Within HSE12, the neutral point defect Vac_O (site 4 of 4) in orthorhombic Hf2TaNbO8 (No. 35) (24 atoms/cell) (remark: doubtful: the average over energy may be far from the value at the Fermi level itself, and can even change the other way) is found to have a density of states N(E) averaged over approximately EF ± 0.4 eV of 0.102 states/eV per atom.

The (100) surface of MgCdS2 (Pna21) (10.6 Å film) was studied in MS-PBEl, where its valence band maximum below the vacuum level equals 6.24 eV.

Pt5In (C2/m) was studied in GGA-PBEsol, where its ΔEf equals -0.22 eV atom⁻¹.

The point defect Pb_Mo (site 1 of 4) in tetragonal TaMo3 (No. 123) (1/24 substitution) was studied in r²SCAN (remark: doubtful), where its substitution energy E_sub equals 2.83 eV.

The (101) surface of Fe3GaAl2 (P4/mmm) (10.8 Å film) was studied in GGA-PBEsol, where its surface energy γ equals 2.32 J/m².

Within GGA-PBEsol, monoclinic Ni2Al5 (No. 15) is found to have an atomic volume of 14.2 A^3/atom.

Within r2SCAN+D3(BJ), the monoclinic NbVO5(010) surface (No. 11) (9.2 Å thick) is found to have a calculated lowest direct band-gap energy E_dir of 1.722 eV.

the hexagonal FeNi2(10-10) surface (No. 189) (17.6 Å thick) was studied in MS-PBEl (remark: doubtful: it includes the strain energy of another functional's geometry), where its surface energy γ equals 2.21 J/m².